cubic CsKO in F-43m, +1.6% equibiaxial strain in (111), other strain components zero
functional: LDA
lowest Γ-point phonon frequency excluding acoustic modes (imaginary reported as negative): 123.2 cm^-1
average ε∞: 4.008

cubic LiRh2As in Fm-3m, P = 3 GPa
functional: PBEsol
lowest Γ-point phonon frequency excluding acoustic modes (imaginary reported as negative): 182.5 cm^-1

tetragonal YPaO4 in I4_1/amd, (001) plane strained biaxially by +4.5%
functional: r2SCAN
lowest Γ-point phonon frequency excluding acoustic modes (imaginary reported as negative): 85.33 cm^-1
average ε∞: 5.068
directionally averaged long-wavelength refractive index: 2.251
optical birefringence (extraordinary minus ordinary): -0.008

LiHSbNbO6 in R3
functional: SevenNet-l3i5+D3(BJ) (machine-learned potential)
lowest Γ-point phonon frequency excluding acoustic modes (imaginary reported as negative): -1364 cm^-1

tetragonal ordered CdS0.5Te0.5 in P-4m2, +1.5% equibiaxial strain in (110), other strain components zero
functional: LDA
lowest Γ-point phonon frequency excluding acoustic modes (imaginary reported as negative): 41.62 cm^-1

CuAlCl4 in P-42c, -0.5% uniaxial strain along [001]
functional: PBEsol
lowest Γ-point phonon frequency excluding acoustic modes (imaginary reported as negative): 53.71 cm^-1
average ε∞: 3.168
directionally averaged long-wavelength refractive index: 1.780
optical birefringence (extraordinary minus ordinary): 0.043

tetragonal BaSn2PAs in P4mm
functional: PET-MAD-S 1.6 (machine-learned potential)
lowest Γ-point phonon frequency excluding acoustic modes (imaginary reported as negative): 22.74 cm^-1

wurtzite indium(III) nitride in P6_3mc, (10-10) plane strained biaxially by -0.75%
functional: GFN1-xTB (tight binding)
lowest Γ-point phonon frequency excluding acoustic modes (imaginary reported as negative): 67.17 cm^-1

rhombohedral ordered Mg0.5Cd0.5S in R3m, (0001) plane strained biaxially by -2%
functional: PBEsol
lowest Γ-point phonon frequency excluding acoustic modes (imaginary reported as negative): 55.07 cm^-1

tetragonal ordered AlAs0.5Sb0.5 in P4/mmm
functional: LDA
lowest Γ-point phonon frequency excluding acoustic modes (imaginary reported as negative): -44.90 cm^-1

tetragonal NbIrCoAl in P4mm
functional: PBEsol
lowest Γ-point phonon frequency excluding acoustic modes (imaginary reported as negative): 138.5 cm^-1

trigonal ordered Hg0.5Zn0.5Te in P3m1
functional: LDA
lowest Γ-point phonon frequency excluding acoustic modes (imaginary reported as negative): 26.71 cm^-1

rhombohedral CuSbSe2 (copper antimony diselenide) in R-3m
functional: SevenNet-0 (machine-learned potential)
lowest Γ-point phonon frequency excluding acoustic modes (imaginary reported as negative): -74.01 cm^-1

cubic ordered Ba0.5Ca0.5HfO3 in Fm-3m
functional: PBEsol
lowest Γ-point phonon frequency excluding acoustic modes (imaginary reported as negative): -185.6 cm^-1

rhombohedral AlH3 (alane) in R-3c, -2.4% equibiaxial strain in (0001), other strain components zero
functional: PBE
lowest Γ-point phonon frequency excluding acoustic modes (imaginary reported as negative): 303.1 cm^-1

hexagonal HfTaN2 in P-6m2, P = 6 GPa
functional: PBEsol
lowest Γ-point phonon frequency excluding acoustic modes (imaginary reported as negative): 123.7 cm^-1

tetragonal CaAl2 in I4/mmm
functional: AM05
lowest Γ-point phonon frequency excluding acoustic modes (imaginary reported as negative): 178.5 cm^-1

rhombohedral ordered Cd0.5Mg0.5S0.5Se0.5 in R3m
functional: MACE-MPA-0+D3(BJ) (machine-learned potential)
lowest Γ-point phonon frequency excluding acoustic modes (imaginary reported as negative): 41.73 cm^-1

tetragonal Sr2PbTiO6 in P4/mmm
functional: PBEsol
lowest Γ-point phonon frequency excluding acoustic modes (imaginary reported as negative): -217.8 cm^-1

tetragonal ZnGaAlSe4 in I-4, P = 0.5 GPa
functional: PBEsol
lowest Γ-point phonon frequency excluding acoustic modes (imaginary reported as negative): 78.61 cm^-1
average ε∞: 7.305
directionally averaged long-wavelength refractive index: 2.703
optical birefringence (extraordinary minus ordinary): 0.022

orthorhombic Rb2PbO3 in Cmcm
functional: PBEsol
lowest Γ-point phonon frequency excluding acoustic modes (imaginary reported as negative): -73.35 cm^-1

Cd4SSeTe2 in Pm, at 2 GPa
functional: Stillinger-Weber (force field)
lowest Γ-point phonon frequency excluding acoustic modes (imaginary reported as negative): 55.36 cm^-1

hexagonal ordered TaAs0.5P0.5 in P-6m2
functional: PBEsol
lowest Γ-point phonon frequency excluding acoustic modes (imaginary reported as negative): 154.6 cm^-1

rhombohedral GaAl2B2N5 in R3m
functional: SevenNet-l3i5 (machine-learned potential)
lowest Γ-point phonon frequency excluding acoustic modes (imaginary reported as negative): 109.3 cm^-1